Ge2SbScTe5 in P3m1 by rev-vdW-DF2 -> length of lattice vector a 4.215 angstrom, c lattice constant 17.06 angstrom, ρ_calc 6.011 g/cm³, mean NN distance 2.932 angstrom, minimum first-shell coordination distance d_min of Ge 2.907 angstrom, distance from germanium to the furthest atom in its first coordination sphere 3.099 angstrom
Pb2FeNbO6 in Pmm2, no spin by LDA+U -> V/N 11.7 Å^3/atom
cesium lead chloride in Pm-3m, on the lattice of CsPbBr3 by DFT-PBE -> lowest zone-center optical phonon frequency (negative if imaginary) -89.39 cm^-1
Cs2Zn3N2Se in P6/mmm, at 4.5 GPa by HSE06@PBE -> calculated Eg 1.41 eV